Calculated properties

We ran HISS on RuGa$_{3}$ (P4$_{2}$/mnm) and found that its calculated direct band gap is 1.398 eV.